Simulation summary

- TiAu4 (I4/m): LDA (remark: doubtful) density of states within about 0.4 eV of the Fermi level 0.484 states/eV per atom
- MoTaS3Se (No. 156), I_Se center, site fraction 1/4: r2SCAN+rVV10 density of states within about 0.4 eV of the Fermi level 0.353 states/eV per atom
- Ta3VO8 (No. 65), Va_O× center (site 1 of 3), 24-atom supercell: PBE density of states within about 0.4 eV of the Fermi level 0.347 states/eV per atom, spin polarisation near the Fermi level 37.85 %, net spin moment of the cell 5.75 μB, largest spin moment on one atom 2.201 μB
- W2ZrMoTe8 (No. 6): r2SCAN+D3(BJ)+SOC density of states within about 0.4 eV of the Fermi level 0.378 states/eV per atom
- Ta2WMoC4 (C2), S substituting for C (next to 2 Mo, 3 Ta and 1 W), 1 in 12: PBE density of states within about 0.4 eV of the Fermi level 0.435 states/eV per atom
- W2V2S5Te3 (Cm), neutral V vacancy (site 2 of 2), 24-atom cell: PBEsol density of states within about 0.4 eV of the Fermi level 0.515 states/eV per atom
- NiCoO2 (R-3m), Fe substituting for Co, 1 in 7: PBEsol density of states within about 0.4 eV of the Fermi level 0.700 states/eV per atom, spin polarisation near the Fermi level -13.98 %, net spin moment of the cell 0.910 μB, largest spin moment on one atom 1.265 μB
- SrHfRu2Si2 (P4mm), neutral Ru-on-Hf antisite, 24-atom cell: PBE density of states within about 0.4 eV of the Fermi level 0.644 states/eV per atom
- HfZrW4 (F-43m), neutral W vacancy, 24-atom cell: PBE density of states within about 0.4 eV of the Fermi level 0.730 states/eV per atom
- hcp Ru (P63/mmc), Co substituting for Ru, 4.17% Co: LDA (remark: doubtful: the k-mesh, or the interpolation on it, may be too coarse) density of states within about 0.4 eV of the Fermi level 0.870 states/eV per atom
- Pt4GeSi (C2/m), In substituting for Si, 1 in 4: PBEsol density of states within about 0.4 eV of the Fermi level 0.298 states/eV per atom
- Hf2ZrScSi2Ge2 (No. 6): PBEsol density of states within about 0.4 eV of the Fermi level 0.389 states/eV per atom, energy of mixing from HfZrSiGe and HfScSiGe in the Pmn21 structure 0.697 meV/atom
- Hf3Zr2N5 (No. 12): r²SCAN density of states within about 0.4 eV of the Fermi level 0.300 states/eV per atom
- AuCu3-type YIn3 (No. 221), Vac_In× center, 32-atom supercell: AM05 density of states within about 0.4 eV of the Fermi level 0.418 states/eV per atom
- YNi2Si2 (No. 139), In_Si center, site fraction 1/10: PW91 density of states within about 0.4 eV of the Fermi level 0.582 states/eV per atom
- HfNb2Mo3N6 (No. 189): r2SCAN+SOC density of states within about 0.4 eV of the Fermi level 0.338 states/eV per atom
- PtPdGeSi (P21/m), Bi substituting for Ge, 1 in 8: PBE density of states within about 0.4 eV of the Fermi level 0.313 states/eV per atom
- HfReSi (No. 189), Ga_Si center (9-fold site), doped with 16.7% gallium: PBEsol density of states within about 0.4 eV of the Fermi level 0.410 states/eV per atom
- Au (Im-3m): PBE density of states within about 0.4 eV of the Fermi level 0.289 states/eV per atom, Drude plasma energy (mean over directions) 8.995 eV, resistivity times mean free path, ρλ (mean over directions) 8.460 10⁻¹⁶ Ω m² [observed: Au (Fm-3m): plasma energy 8.6 eV (Drude model)]
- dititanium carbide (No. 141): PBEsol density of states within about 0.4 eV of the Fermi level 0.519 states/eV per atom
- LaRu2Si2 (No. 139), As_Si center, site fraction 1/10: PBEsol density of states within about 0.4 eV of the Fermi level 0.472 states/eV per atom
- rhodium(IV) oxide (No. 136): PBE density of states within about 0.4 eV of the Fermi level 0.594 states/eV per atom
- Ta4InTe4Se4 (No. 216): r²SCAN (remark: doubtful) density of states within about 0.4 eV of the Fermi level 0.408 states/eV per atom
- TiNb4AlC2 (No. 187): LDA density of states within about 0.4 eV of the Fermi level 0.696 states/eV per atom